high-temperature cubic Ni3Sn (pressure: 4 GPa) was studied in LAK, where its DOS within ~0.2 eV of EF equals 0.664 states/eV per atom and its mean carrier speed at the Fermi energy equals 4.902 10⁵ m/s.